Calculated properties

InRuScZr (space group #99) | r2SCAN meta-GGA (remark: metallic, and in good metals electrons carry most of the heat) | ratio of bulk modulus to shear modulus: 1.84 | longitudinal speed of sound: 5.16 km/s | transverse elastic wave velocity vt: 2.90 km/s | mean sound velocity vm: 3.23 km/s | Debye temperature: 357 K | minimum lattice thermal conductivity κ_min: 0.84 W/(m·K)